Calculated properties

Formula	Symmetry	Method	Result
Al₂Hg₃Se₆	R3	r2SCAN+rVV10	average Bader charge of Hg 0.42 e; average Bader charge of Al 2.21 e; average Bader charge of Se -0.95 e
C13H11N	Pc	r2SCAN+rVV10	average Bader charge of C 0.05 e; average Bader charge of H 0.06 e; average Bader charge of N -1.29 e
Pt₂Rh₂La₅	Cmce	DFT-r2SCAN	average Bader charge of La 1.33 e; average Bader charge of Rh -1.57 e; average Bader charge of Pt -1.76 e
C₈H₆Cd₂I₄N₄	P2₁/c	r2SCAN+rVV10	average Bader charge of Cd 1.01 e; average Bader charge of C 0.29 e; average Bader charge of N -0.75 e; average Bader charge of H 0.11 e; average Bader charge of I -0.51 e
ordered Ga₀.₄Al₀.₆	R-3m	DFT-r2SCAN	average Bader charge of Ga -0.43 e; average Bader charge of Al 0.29 e
Rb2MnCl4	I4/mmm	r2SCAN+U+rVV10	average Bader charge of Rb 0.87 e; average Bader charge of Mn 1.46 e; average Bader charge of Cl -0.80 e
AgY₄TeSe₂	P2/m	r2SCAN+rVV10	average Bader charge of Ag -1.86 e; average Bader charge of Y 1.67 e; average Bader charge of Te -1.57 e; average Bader charge of Se -1.63 e
CuNi₁₅Ti₄	P4/mmm	DFT-r2SCAN	average Bader charge of Ti 1.45 e; average Bader charge of Ni -0.39 e; average Bader charge of Cu 0.02 e
PaY₂Rb₃S₆	C2/m	r2SCAN+rVV10	average Bader charge of Rb 0.78 e; average Bader charge of Y 1.96 e; average Bader charge of Pa 2.14 e; average Bader charge of S -1.40 e
Ir₃Sc₂Si	R-3m	DFT-r2SCAN	average Bader charge of Sc 1.64 e; average Bader charge of Ir -1.40 e; average Bader charge of Si 0.93 e
Al₂Cu₄ZrSr	P-6m2	DFT-r2SCAN	average Bader charge of Sr 1.30 e; average Bader charge of Zr 1.48 e; average Bader charge of Cu -1.21 e; average Bader charge of Al 1.02 e
Gd3ZnO	Pm-3m	DFT-r2SCAN	average Bader charge of Gd 1.10 e; average Bader charge of Zn -1.80 e; average Bader charge of O -1.51 e